Simulation summary

ωB97X-D3(BJ) predicts that gaseous GeCl(NMe2)⁻ (doublet, anion of: chloro(dimethylamido)germanium) has a Ge-Cl distance of 2.404 Å, a Ge-N distance of 1.911 Å and a Cl-Ge-N angle of 96 degrees.

r²SCAN+rVV10 gives the reaction Ti* + 4 F* + SiCl4(g) → Ti vacancy + TiF3Cl(g) + SiFCl3(g) at a top Ti atom (originally bonded to 4 O and 2 F) on fluorinated anatase TiO2(101) at 10.3 F/nm² (1.16 nm² surface cell) (remark: this method missed its lab check on which materials etch) an overall reaction energy per atom removed of 3.28 eV.

HSE06 on r²SCAN+rVV10 geometries predicts that the 180° domain wall on (11-20) in wurtzite Al0.750Yb0.250N (the armchair inversion boundary, one random arrangement of 240 sites) (remark: not checked against measurements) has a wall energy of 248 mJ/m² and a mean barrier for the wall to move one step, held flat of 190 mJ/m².

DFT-r2SCAN gives a Zn atom (neighbours O at 1.86, 1.93, 2.03 and 2.12 Å; nearest metal Ga at 2.77 Å) in amorphous InGaZnO4 of low density (5.24 g/cm³) (defect-free, quenched sample 3) (remark: not checked against measurements; a learned potential made the glass) an initial-state Zn 1s binding-energy shift (relative to its element's mean in the defect-free film) of -0.13 eV.

DFT-r2SCAN gives the vacancy–fluorine complex (Va_Si–F_O) in α-quartz SiO2 in P3_221, no. 154 (net charge -3 e) a Bader charge of O (one atom 3.0 Å from the defect's centre, the lower in value of 2 sorts there) of -1.62 e, a Bader charge of O (one atom 3.0 Å from the defect's centre, the higher in value of 2 sorts there) of -1.54 e, a Bader charge of Si (one atom 3.6 Å from the defect's centre) of 3.17 e, a Bader charge of O (one atom 4.2 Å from the defect's centre) of -1.62 e, a Bader charge of Si (one atom 4.2 Å from the defect's centre) of 3.25 e and a Bader charge of O (one atom 4.4 Å from the defect's centre) of -1.55 e.

r²SCAN+rVV10 predicts that SiCl4 adsorbed on chlorinated α-Al2O3(0001), with 5.1 terminal Cl and 5.1 bridging OH per nm² (not dissociated, surface concentration 0.73E14 cm-2) has a shortest nonbonded distance from adsorbate Cl to surface Cl of 3.75 Å and a largest change in Si-Cl bond length on adsorption of 0.001 Å.

PBE0-D3(BJ)//ωB97X-D3(BJ) gives the gas-phase dissociative electron attachment e⁻ + SiMeCl2 → SiMeCl + Cl⁻ (remark: not checked against measurements) a thermochemical threshold energy at 0 K of 0.01 eV.

r²SCAN+rVV10 gives a 3-layer stack of WSi2N4 in AbBcBbA BaAcAaB AbBcBbA stacking (site order: bottom to top, uppercase = anion) a spacing between the facing atomic planes of layers 1 and 2 (from the bottom) of 2.897 Å and a spacing between the facing atomic planes of layers 2 and 3 (from the bottom) of 2.897 Å.

harmonic transition-state theory on rev-vdW-DF2 predicts that CH2C(ads) → CHC(ads) + H(ads) on TiSi(210) (Si termination, b < c < a setting) (remark: this method missed its lab check on barriers) has a log10 of the forward rate constant in s⁻¹ (200 °C) of 3.5, a log10 of the forward rate constant in s⁻¹ (300 °C) of 5.2, a log10 of the forward rate constant in s⁻¹ (400 °C) of 6.4 and a log10 of the backward rate constant in s⁻¹ (300 °C, per site at unit coverages) of 7.3.

vdW-DF2 gives SiMe3Cl adsorbed on W(110), with half a layer of O in threefold hollows (2×1) (coverage 0.88 per nm², reacted: split into SiC3H9 (on O) and Cl (on W), 1 Si-Cl bond opened) (remark: not checked against measurements; other products may be lower) a reactive adsorption energy from the gas (negative if exothermic) of -1.18 eV.

DFT-HSE06 gives an Al atom (bonded to 4 O at 1.70 to 1.80 Å; 2.3 Å from the defect's centre; at the interface) at interstitial H (charge +1; 1.5 Å into the amorphous SiO2 from the interface) in a stack of a-Al2O3-coated a-SiO2 (remark: one small model of the interface; includes a wider rearrangement of the stack) an intrinsic-atomic-orbital (IAO) charge of Al (ground state) of 1.41 e.

a collision-limit estimate on ωB97M-V//PBE0-D3(BJ) predicts that the gas-phase reaction GeH2(NHMe2) → GeH2 + HNMe2 (remark: not checked against measurements) has a log10 of an upper bound on the high-pressure rate constant in s⁻¹ (200 °C) of 5.0, a log10 of an upper bound on the high-pressure rate constant in s⁻¹ (300 °C) of 7.2 and a log10 of an upper bound on the high-pressure rate constant in s⁻¹ (400 °C) of 8.7.

DFT-r2SCAN gives LuNi4P2 in P4_2/mnm, no. 136 a lattice constant a of 6.993 Å and a lattice constant c of 3.545 Å. In the lab, LuNi4P2 (P42/mnm) shows a = 7.047, c = 3.583 Å (polycrystal, powder X-ray diffraction).

a collision-limit estimate on ωB97M-V//PBE0-D3(BJ) gives the gas-phase reaction ZnHMe → ZnMe + H (remark: not checked against measurements) a log10 of an upper bound on the high-pressure rate constant in s⁻¹ (200 °C) of -20.3, a log10 of an upper bound on the high-pressure rate constant in s⁻¹ (300 °C) of -13.9 and a log10 of an upper bound on the high-pressure rate constant in s⁻¹ (400 °C) of -9.3.

rev-vdW-DF2 gives CH2C(C)CHO* → CH2C(C)CO* + H* on Ru(10-15) (remark: this method missed its lab check) an activation barrier from the adsorbed reactant of 0.53 eV.

DD-PBE0 predicts that a-InGaZnO (In:Ga:Zn = 3:2:1) with one O atom replaced by N (at an O site originally bonded to Ga at 1.88 Å, Zn at 2.15 Å, In at 2.17 Å, Ga at 2.25 Å) (remark: a learned potential made the glass; not checked against measurements, and a related check on crystals missed; a single hole may be bound too weakly; one site in one model) has an effective correlation energy U of 0.14 eV.